Calculated properties

Q: What does HSE06 give for the (010) MgHgS₂ surface (Cm, no. 8) (film 10.3 angstroms in thickness)?
A: The calculated energy band gap is 2.62 eV.

Task: estimate the HSE06 result for the (110) ScHfIr₂ surface (P4/mmm, no. 123) (film 8.8 angstroms in thickness) (remark: doubtful: it includes the strain energy of another functional's geometry).
Answer: surface energy per unit area 2.06 J m⁻²

Q: What does LDA give for a (100) film of Rb2NiSb2 (about 7 Å thick (on the ordered crystal's own axes), with Bi for the outermost Sb)?
A: The EA is 2.48 eV.

Q: What does PET-OMAD-S (machine-learned potential) give for W at the Ti position (WTi) in Ti₃Ir₂Sn₃ (P-62m, no. 189) (1/9 substitution)?
A: The substitutional energy is 2.12 eV.

Q: What does HSE06 give for the (110) Ca₅Pd₄Au surface (P4/mmm, no. 123) (film 9.9 angstroms in thickness)?
A: The N(E) within ~0.2 eV of EF is 0.312 states/eV per atom.

Task: estimate the PET-OMAD-S (machine-learned potential) result for Ir at the Pt position (IrPt) (next to 8 Cu and 4 Mo) in Mo₃Pt₂Cu₃ (P-4m2, no. 115) (1/8 substitution).
Answer: substitutional energy 0.39 eV

Task: estimate the PBEsol result for the (110) surface of AgCu2Al (P4mm) (10.9 Å film).
Answer: calculated energy band gap 0.00 eV

Q: What does PET-MAD-S 1.6 (machine-learned potential) give for La3AlS6 (R3)?
A: The average volume per atom is 25.5 A^3/atom.